Calculated properties

## AlCu (P-6m2), on the lattice of TiCu
LDA results
density of states within about 0.2 eV of the Fermi level: 0.263 states/eV per atom
mean Fermi velocity: 9.774 10⁵ m/s

## Mg₃Zn₄O₇ (Cm), Cm order with 48% unlike pairs
GGA-PBEsol results
calculated smallest direct gap: 1.528 eV

## cubic AlSb, +1.5% biaxial strain in the (001) plane
GGA-PBEsol results
energy relative to the unstrained cell: 3.286 meV/atom
mean in-plane stress, positive in tension: 1.156 GPa

## MgCdZnO₃ (Imm2), +3% uniaxial strain along [100], other dimensions held
TASK results
calculated band gap: 2.01 eV

## WC-type NbN, -2.4% biaxial strain in the (10-10) plane
GGA-PBE results
density of states within about 0.2 eV of the Fermi level: 0.124 states/eV per atom

## BaPbHf₂O₆ (P4/mmm), +6.75% shear strain between [110] and [001]
GGA-PBEsol results
remark: doubtful
hole mass (harmonic mean over directions): 1.481 m_e

## ZnSnO₃ (C2/m)
SevenNet-l3i5 (machine-learned potential) results
lowest optical phonon at the zone centre (negative if imaginary): 78.02 cm⁻¹

## RuNiAl2 (P4/mmm)
PET-OMat-S (machine-learned potential) results
elastic constant C44: 104.9 GPa
Poisson's ratio (Hill average): 0.261
longitudinal speed of sound in a polycrystal: 6.596 km/s
transverse speed of sound in a polycrystal: 3.753 km/s
elastic Debye temperature: 530.1 K